## Ge1 Pd3 Si2 Ti3 (Imm2)
LDA results
remark: doubtful
effective mass of electrons: 1.17 m_e

## C13H12N2O2 (P-1), +2.4% biaxial strain in the (001) plane, other dimensions held
LDA results
effective mass of electrons: 7.42 m_e

## C8H5ClN4 (P-1), at 4.5 GPa
rVV10 results
effective mass of electrons: 1.12 m_e

## C6H10Cl4N4Sn (P-1)
rVV10 results
remark: doubtful
effective mass of electrons: 2.94 m_e

## Al1 Au1 Se2 (I-42d), on the lattice of AgAlSe2
HSE06 results
effective mass of electrons: 0.11 m_e

## As1 Br2 Cl1 Sr3 (P4/mmm), +1% biaxial strain in the (001) plane, other dimensions held
TASK results
effective mass of electrons: 0.45 m_e

## Ga1 N6 Sc5 (C2/m), +3% biaxial strain in the (001) plane
r2SCAN results
remark: doubtful
effective mass of electrons: 0.34 m_e

## La2 O6 Sn1 Sr1 (R-3)
LAK results
effective mass of electrons: 0.53 m_e

## Ga1 O3 Y1 (P4mm), on the lattice of BiGaO3
rev-vdW-DF2 results
effective mass of electrons: 0.30 m_e

## Cd1 O5 Sr4 (C2/m)
PBEsol results
effective mass of electrons: 0.36 m_e

## Cu2 Ga2 S5 Zn1 (Cm)
r2SCAN results
effective mass of electrons: 0.18 m_e

## In2TiBr2I4 (C2/m), on the lattice of In2ZrBr2I4
PBEsol results
effective mass of electrons: 1.21 m_e